Computed values

According to HISS, Ta4NbVC3 in P3m1 has a calculated bandgap of 0.00 eV.
According to EV93, Ga2Al3As4Sb in R3m has an electron effective mass of 0.10 m_e.
At the B1WC level, Cs2HOCl in P2_1/m shows a calculated minimum vertical band gap of 5.184 eV.
At the GW (G0W0@PBEsol) level, wadsleyite (magnesium orthosilicate) shows a calculated minimum vertical band gap of 7.525 eV. In the lab, Mg2SiO4 (forsterite, Pnma) shows a band gap of 8.8 eV (298 K, approximate value).